LuOSe (space group C2/m) was studied in DFT-r2SCAN, where its net magnetization equals 0.00 μB/atom.
Within r²SCAN+rVV10, Cu2HgSnTe2Se2 (space group #5) is found to have a volumetric mass density of 6.63 g/cm3, a ΔE vs. competing phases of 23 meV per atom, a cohesive energy of 3.09 eV/atom and a density of states at the Fermi level of 0.011 per eV per atom.
Within r²SCAN with the gap of G₀W₀@r²SCAN, with independent particles, CsGaSe<sub>2</sub> (space group C2/c) (gap: G0W0, wavelength: 193, period: 100, width: 30, height: 150) is found to have a Re(ñ) of the film at 193 nm of 2.82 and an Im(ñ) of the film at 193 nm of 1.16.
Within DFT-r2SCAN, the PbGa<sub>2</sub>Al<sub>3</sub>TaO<sub>11</sub>(11-20) surface (space group P6<sub>3</sub>mc) is found to have a surface energy γ of 1.42 J m⁻².
the Ta<sub>5</sub>AlSb<sub>2</sub>(110) surface (space group I4/mcm) was studied in r²SCAN+rVV10, where its surface energy γ equals 1.92 J m⁻².
2H-WTe<sub>2</sub> was studied in G₀W₀@r²SCAN, where its G₀W₀ conduction-band complexity factor equals 6.9, its G₀W₀ conduction-band effective mass in the light-mass direction equals 0.38 m₀, its assured n-type complexity factor calculated with G0W0 equals 5.6 and its assured G0W0 electron DOS effective mass equals 1.67 m₀.
Experimentally, MoO3 (orthorhombic, Pnma) has a formation enthalpy of -745 kJ/mol (298 K). Within r²SCAN+U, beta′-MoO<sub>3</sub> (space group P2<sub>1</sub>/c) is found to have a formation energy of -1.90 eV/atom.
Within Boltzmann equation in r²SCAN+U, with Si's mass set to 178.5, NiSiO3 (space group R-3) (temperature: 300, mass of: Si, mass: 178.5) (remark: without scattering by spins) is found to have a κ<sub>lat</sub>,b(300 K) from r²SCAN+U BTE calculations with the mass of one atomic species changed of 21.67 W/(m K) and a c-axis lattice thermal conductivity at room temperature from the Boltzmann transport equation in r2SCAN+U with the atomic mass of one element modified of 16.32 W/(m K).
CuMoO<sub>2</sub> (space group R-3m) (temperature: 300) was studied in r²SCAN+U, where its r2SCAN+U BTE 4ph share of heat-carrying phonon scattering at room temperature equals 17.8 %, its Λ<sub>50</sub> (r2SCAN+U phonon BTE, 300 K) equals 51.2 nm and its increase in κ<sub>L</sub> for isotopically pure versus natural material at room temperature in r2SCAN+U equals 6.2 %.
As measured, CaO2 (I4/mmm) has a density of 3.23 g/cm³. CaO2 (space group Immm) was studied in DFT-r2SCAN, where its volumetric mass density equals 3.14 g/cm3, its ΔE vs. competing phases equals 21 meV per atom and its cohesive energy equals 4.73 eV/atom.
Within r²SCAN+rVV10, Ba<sub>4</sub>AgAs (space group R-3m) is found to have a bulk modulus of 13 GPa.
K<sub>5</sub>Cu<sub>3</sub>O<sub>4</sub> (space group P2<sub>1</sub>) (temperature: 300) was studied in Boltzmann equation in r²SCAN+U, where its r2SCAN+U direction-averaged lattice thermal conductivity κ<sub>L</sub> at room temperature equals 0.84 W/(m K), its lattice thermal conductivity along the least conductive direction at room temperature (BTE, r2SCAN+U) equals 0.76 W/(m K), its lattice thermal conductivity anisotropy κ<sub>max</sub>/κ<sub>min</sub> at room temperature (r2SCAN+U, BTE) equals 1.26, its mean relative phonon linewidth at room temperature (BTE, r2SCAN+U) equals 5.46 % and its κ<sub>C</sub>/(κ<sub>P</sub> + κ<sub>C</sub>) at room temperature (r2SCAN+U phonon BTE) equals 38.64 %.
Be<sub>5</sub>CO<sub>5</sub> (space group Imm2) was studied in DFT-r2SCAN, where its formation energy equals -2.47 eV/atom.
Within r²SCAN+U, LiNi6O7 (space group R-3) (remark: the magnetic order is undecided) is found to have a net magnetization of 0.21 μB/atom.
Within DFT-PBEsol, ScHfB<sub>4</sub> (space group Immm) is found to have a modulus of elasticity in shear of 236 GPa and an E-modulus of 528 GPa.
RuRh<sub>3</sub>Be<sub>16</sub>Al<sub>4</sub> (space group P-43m) was studied in phonons alone in r²SCAN, at 300 K, where its electronic mean free path ℓ at room temperature calculated with r²SCAN equals 20.0 nm.
RaNiO(O<sub>2</sub>) (space group Cmc2<sub>1</sub>) (spin polarization neglected) was studied in r²SCAN+U, where its calculated E<sub>g</sub> (direct) equals 1.07 eV.
In<sub>4</sub>S<sub>3</sub> (space group Pnnm) (temperature: 600, bands: hse06, carriers: electrons, doping: 19) was studied in perturbation theory (r²SCAN), where its electronic dielectric constant supplied to AMSET equals 9.9.
CaRh<sub>2</sub>P<sub>2</sub> (space group I4/mmm) was studied in revTPSS, where its V/N equals 15.3 Å^3/atom.
Within DFT-PBEsol, Cu<sub>7</sub>MgGe<sub>8</sub>O<sub>24</sub> (space group P2/m) is found to have a net magnetization of 0.03 μB/atom.
NbTcN (space group P4/nmm) was studied in DFT-r2SCAN, where its modulus of elasticity in shear equals 166 GPa and its E-modulus equals 424 GPa.
Within DFT-r2SCAN, ScVC2 (space group P63/mmc) is found to have a modulus of elasticity in shear of 151 GPa and an E-modulus of 367 GPa.
MgCo<sub>2</sub>O<sub>4</sub> (space group Fd-3m) was studied in DD-r²SCANH, where its calculated energy band gap equals 4.36 eV.
Within r²SCAN, Reuss's bound at 300 K, Li<sub>4</sub>IrGa<sub>2</sub> (space group R-3m) is found to have a r2SCAN Reuss-averaged bulk modulus at room temperature of 30.8 GPa.